Calculated properties

phonons alone in PBEsol, at 300 K predicts that Ca2PdPt2 (Immm) has a 300 K mean free path of conduction electrons of 17.0 nm.
DFT (r2SCAN) predicts that Cu7Li7Mg4Sb2 (P-3m1) has a ρ of 4.25 g cm⁻³, an E_hull (compound itself excluded from the hull) of 50 meV per atom, an E_coh of 2.83 eV/atom and a DOS at E_F of 0.15 per eV per atom.
DFT (r2SCAN) predicts that Sc6RuTe2 (P-62m) has an rms Fermi velocity of 1.74 10⁵ m/s and a largest plasma frequency divided by the smallest of 1.16.
r2SCAN+rVV10 predicts that HfGeO4 (I41/a) has a heat of formation of -2.90 eV/atom.